SiO2 on (1-100)-oriented SiC (4H polytype), Si atom (bonded to 3 C at 1.87 to 1.93 Å and 1 Si at 2.51 Å; 1.9 Å from the defect's centre; 5.4 Å into the 4H-SiC from the interface) at a C vacancy (charge -2; 5.6 Å into the 4H-SiC from the interface) in a stack; hybrid DFT (HSE06) (remark: one small model of the interface); intrinsic-atomic-orbital (IAO) charge of Si (ground state): 0.55 e